Crystal  Space group  System  Method  Remark  Result
pristine Co(0001)  -  band of the antisymmetric deformation of CH3 bonded to C (2 modes per cell) at the reacting site after the step EtSH → SEt* + H* (EtSH dissociates at a bond to H), slab model with a cell area of 0.8 nm²  rev-vdW-DF2  such values missed their lab check in r2SCAN+rVV10; the product may have lower forms  harmonic band position averaged over modes with intensities as weights 1428 cm⁻¹
α-alumina  R-3c, rhombohedral  interstitial hydrogen, charge -1, S6 symmetry, local vibrational mode: the 2nd highest of 2, a bend or wag of H across its bonds to Al and Al, 2-fold degenerate  HSE06 at r²SCAN's lattice  -  harmonic frequency ω 1372 cm⁻¹
H-passivated Ge(100)-2×1 surface made up of H–Ge–Ge–H dimers  -  band of the antisymmetric deformation of CH3 bonded to Si (6 modes per cell) at the reacting site after the step Ge-H* + SiMe3(NMe2) → Ge-SiMe3* + HNMe2, slab model with a cell area of 1.3 nm²  r²SCAN+rVV10  the product may have lower forms  harmonic band position averaged over modes with intensities as weights 1439 cm⁻¹; harmonic frequency ω of the deuterated analog (D for H) 1039 cm⁻¹
low-cristobalite SiO<sub>2</sub>(101) (single-silanol coverage: 4.9 nm⁻²)  -  band of the bend of CH bonded to two C and Hf (mixed with the C-C stretch of CH bonded to two C and Hf; the highest in wavenumber of 5 such; 2 modes per cell) at the reacting site before the step O-Hf(C5H5)(NMe2)2* → O-HfH(C5H5)(NMe2)* + MeN=CH2 (earlier: HfCp(NMe2)3 binds at O-H and loses NMe2 as HNMe2), slab model with a cell area of 1.6 nm²  rev-vdW-DF2  such values missed their lab check in r2SCAN+rVV10  harmonic band position averaged over modes with intensities as weights 1427 cm⁻¹
monoclinic hafnium oxide  -  carbon–carbon defect pair (C<sub>O</sub>–C<sub>O</sub>), charge -1, at a 4-fold site of O and a 3-fold site of O, C1 symmetry, local vibrational mode: the only one, mainly a stretch of C-C  PBEsol at r²SCAN's lattice  its lab check passed, but had no case like this  harmonic frequency ω 1097 cm⁻¹
Si(001)-(2×1) slab with the remaining surface sites passivated by hydrogen  -  band of the Ge-C stretch of CH3 bonded to Ge (mixed with the motion of the slab's own bonds; one mode per cell) at the reacting site after the step SiH3CH3(g) → SiH3* + CH3* (at the two atoms of one dimer (bare Ge and bare Ge)), slab model with a cell area of 2.4 nm²  r²SCAN+rVV10  the product may have lower forms  harmonic frequency ω 568 cm⁻¹; harmonic frequency ω of the deuterated analog (D for H) 522 cm⁻¹
β-Si<sub>3</sub>N<sub>4</sub>(0001) surface terminated with 6.0 NH<sub>2</sub> and 6.0 NH per nm²  -  band of the Si-N stretch of NH2 bonded to Si (mixed with the motion of the slab's own bonds; 3 modes per cell) at the reacting site after the step N-H* + MoF6 → N-MoF5* + HF, slab model with a cell area of 1.5 nm²  PBEsol  such values missed their lab check in r2SCAN+rVV10; the product may have lower forms  harmonic band position averaged over modes with intensities as weights 842 cm⁻¹
monoclinic IGZO  P2/m, monoclinic  hafnium–oxygen defect pair (Hf<sub>In</sub>–O<sub>i</sub>), Ga and Zn ordered in rows, charge +1, C1 but nearly Cs symmetry, local vibrational mode: the only one, mainly a stretch of O-O  r2SCAN  its lab check passed, but had no case like this  harmonic frequency ω 982 cm⁻¹; harmonic vibrational frequency with ¹⁸O substituted for ¹⁶O at the defect O atom 957 cm⁻¹; harmonic vibrational frequency with one ¹⁶O atom 1.45 Å from the defect's O replaced by ¹⁸O 953 cm⁻¹
H-terminated 4H-SiC(0001) (one H per surface Si atom)  -  band of the Si-H stretch of SiH bonded to three C (12 modes per cell), slab model with a cell area of 1.0 nm²  r²SCAN+rVV10  -  harmonic band position averaged over modes with intensities as weights 2204 cm⁻¹; anharmonicity-corrected wavenumber (Morse model) 2128 cm⁻¹; harmonic frequency ω of the deuterated analog (D for H) 1588 cm⁻¹
monoclinic ordered Hf<sub>0.5</sub>Zr<sub>0.5</sub>O<sub>2</sub>  Pc, monoclinic  lanthanum–hydrogen defect pair (La<sub>Hf</sub>–H<sub>i</sub>), polar orthorhombic phase, Hf and Zr in alternate (001) planes, charge 0, C1 symmetry, local vibrational mode: the 2nd highest of 2, a bend or wag of H across its bond to O  r2SCAN  -  harmonic frequency ω 948 cm⁻¹; harmonic frequency ω with an O atom 0.97 Å away from the defect's H labeled as ¹⁸O instead of ¹⁶O 946 cm⁻¹
(NH<sub>2</sub> + H)/AlN(10-10) at full coverage (one NH<sub>2</sub> atop each surface Al, one H atop each surface N)  -  band of the N-H stretch of weakly hydrogen-bonded NH bonded to three Al (2 modes per cell) at the reacting site before the step N-H* + SiMe3(NMe2) → N-SiMe3* + HNMe2, slab model with a cell area of 0.9 nm²  PBEsol  -  harmonic band position averaged over modes with intensities as weights 3143 cm⁻¹
gaseous HfH2  -  name: hafnium dihydride  ωB97X-D3(BJ)  -  ω<sub>harm</sub> (mode 1 of 3, numbered by increasing wavenumber) 589 cm⁻¹; ω<sub>harm</sub> (mode 2 of 3, numbered by increasing wavenumber) 1667 cm⁻¹; ω<sub>harm</sub> (mode 3 of 3, numbered by increasing wavenumber) 1696 cm⁻¹
hydroxylated wurtzite ZnO(0001), with 5.6 bridging OH per nm²  -  band of the rock of CH3 bonded to Si (the highest in wavenumber of 3 such; 3 modes per cell) at the reacting site after the step O-H* + SiMe3(NMe2) → O-SiMe3* + HNMe2, 1.1 nm² cell  PBEsol  such values missed their lab check in r2SCAN+rVV10; the slab has an unscreened polarization field; the product may have lower forms  harmonic band position averaged over modes with intensities as weights 806 cm⁻¹
rhombohedral perovskite lanthanum aluminate  -  magnesium–nitrogen defect pair (Mg<sub>Al</sub>–N<sub>O</sub>), charge +3, C1 symmetry, local vibrational mode: the 2nd highest of 2 found about its light atoms, mainly a stretch of O-N  RPBE at r²SCAN's lattice  its lab check passed, but had no case like this; the defect has a further local mode, which wasn't calculated  harmonic frequency ω 931 cm⁻¹
molybdenite (molybdenum disulfide)  P6<sub>3</sub>/mmc, hexagonal  interstitial hydrogen, 2H polytype, at the measured lattice, charge -1, Cs symmetry, local vibrational mode: the 2nd highest of 3, a bend or wag of H across its bond to S  RPBE  -  harmonic frequency ω 725 cm⁻¹
clean GaN(0001)-2×2 with Ga adatoms  -  gain peak (mostly the antisymmetric stretch of H bonded to two Ga) in the infrared difference spectrum (after less before, reacting groups only, field normal to the surface, 20 cm-1 line width) of the step H2O(g) → OH* + H* (at an adatom and the nearest rest atom (bare Ga and bare Ga)), slab model with a cell area of 1.0 nm²  r²SCAN+rVV10  the product may have lower forms  harmonic frequency ω 1372 cm⁻¹